Calculated properties

Within r2SCAN+U, triclinic F11 Fe10 O9 [No. 1] is found to have a m_e* (DOS) of 17 m_0, a CB effective density of states at 300 K of 1.7e+21 cm^-3, a CB1–CB2 separation within the CBM spin channel of 0.02 eV, a spin splitting between the conduction band edges of 0.05 eV, an effective hole mass for density of states calculations of 15 m_0 and a hole effective density of states (Nv) at 300 K of 1.4e+21 cm^-3.

Within r2SCAN+rVV10, C17H16N2S [P-1] is found to have a m_e* (DOS) of 7.9 m_0, a CB effective density of states at 300 K of 5.6e+20 cm^-3, a gap to the next-higher conduction band of 0.03 eV, a hole effective mass m_h* of 5.0 m_0, an effective hole mass for density of states calculations of 8.1 m_0 and a hole effective density of states (Nv) at 300 K of 5.7e+20 cm^-3.